First-principles data

Q: What does r2SCAN+U give for CsCr(CO₃)₂ (R3̄) (remark: without LO-TO splitting)?
A: The maximum zone-center phonon frequency (no LO-TO splitting) is 1414 1/cm.

Q: What does r²SCAN give for Ba₃Sc₂O₅S (P4/mmm)?
A: The maximum phonon wavenumber is 772 1/cm, the highest zone-center longitudinal optical phonon frequency is 772 1/cm, the average phonon frequency is 258 1/cm, the Debye temperature from the mean phonon frequency is 496 K, the max. phononic bandgap width is 46 1/cm and the E_ZPE is 48.1 meV atom⁻¹.

Q: What does r2SCAN and r2SCAN+rVV10 give for YInTeS (R3m)?
A: The electronic dielectric constant is 9.31, the ionic dielectric constant ε_ion is 12.4, the refractive index n is 3.05, the birefringence is 0.222, the below-bandgap Fresnel reflectance is 0.256 and the electronic dipole polarizability is 20.9 Å³ per formula unit.

Task: estimate the r2SCAN+rVV10 result for RbEuSiS₄ (P2₁2₁2₁) (at T = 300 K).
Answer: median speed of the phonons responsible for heat conduction along the easiest heat-flow direction 1.5 km/s and median relaxation time τ of the heat carriers in the direction of maximum thermal conductivity 9.2 ps

Task: estimate the r²SCAN result for KCr₅S₈ (C2/m).
Answer: maximum phonon wavenumber 390 1/cm, highest zone-center longitudinal optical phonon frequency 387 1/cm, average phonon frequency 240 1/cm, Debye temperature from the mean phonon frequency 460 K, max. phononic bandgap width 0 1/cm and E_ZPE 44.6 meV atom⁻¹

Task: estimate the r2SCAN+U result for Ba3Mn2PtO9 (R-3m) (remark: without LO-TO splitting).
Answer: maximum zone-center phonon frequency (no LO-TO splitting) 690 1/cm

Task: estimate the r²SCAN result for MgMnIn₄S₈ (R3m) (at T = 300 K).
Answer: a-axis phonon thermal conductivity κph 5.1 W/(m K), lattice contribution to the b-axis thermal conductivity 5.1 W/(m K) and κL along c 5.3 W/(m K)

Task: estimate the r²SCAN result for Ca₂MgP₂ (Cmc2₁).
Answer: average ħω_LO 40 meV

Q: What does r2SCAN+SOC give for electrons in InSe₂ (C2/m) (remark: The undoped crystal's own electrons and holes change the coefficient by 10 μV/K or more up to 10¹⁸ per cm³ at 600 K and up to 10¹⁹ at 900 K, and the second set's often at heavier doping and lower temperature too. Those values hang on the gap, and on giving electrons and holes the same relaxation time. r2SCAN usually makes a gap too narrow. HSE06 gives these bands a gap of 0.87 eV)?
A: The S at carrier concentration 1e+18 cm⁻³ and T = 300 K is -296 μV K⁻¹, the S at carrier concentration 1e+19 cm⁻³ and T = 300 K is -124 μV K⁻¹, the S at carrier concentration 1e+20 cm⁻³ and T = 300 K is -74 μV K⁻¹ and the S at carrier concentration 1e+21 cm⁻³ and T = 300 K is -44 μV K⁻¹.

Q: What does r2SCAN+U give for MgMnO₂ (R3̄m) (at T = 600 K)?
A: The lattice thermal conductivity is 6.5 W/(m K), the κ_lat without phonon-isotope scattering is 6.5 W/(m K), the lattice contribution to the thermal conductivity with 100 nm grains is 5.2 W/(m K), the lattice thermal diffusivity is 1.7 mm²/s, the CV per unit volume is 3.85 MJ/(m³ K) and the heat-capacity-weighted phonon–phonon linewidth in per cent of frequency is 5.1.

Q: What does r2SCAN+SOC give for holes in Cd3O2S (Cc) (remark: The undoped crystal's own electrons and holes change the coefficient by 10 μV/K or more up to 10¹⁹ per cm³ at 600 K and up to 10²⁰ at 900 K, and the second set's often at heavier doping and lower temperature too. Those values, of which some even have their sign reversed, hang on the gap, and on giving electrons and holes the same relaxation time. r2SCAN usually makes a gap too narrow. HSE06 gives these bands a gap of 1.14 eV)?
A: The S at carrier concentration 1e+18 cm⁻³ and T = 300 K is 545 μV K⁻¹, the S at carrier concentration 1e+19 cm⁻³ and T = 300 K is 351 μV K⁻¹, the S at carrier concentration 1e+20 cm⁻³ and T = 300 K is 181 μV K⁻¹ and the S at carrier concentration 1e+21 cm⁻³ and T = 300 K is 93 μV K⁻¹.

Task: estimate the r²SCAN result for Zn₂GaPN₄ (I4̄).
Answer: average ħω_LO 87 meV